When the reactant complex (RC) of the protolysis Ru(NH2)2F3(g) + NH3(g) → Ru(NH2)3F2(g) + HF(g) (doublet) is calculated with PBE0-D3(BJ)//ωB97X-D3(BJ) (remark: not checked against measurements), the enthalpy change from the free reactants at 298 K is -55.6 kJ mol⁻¹.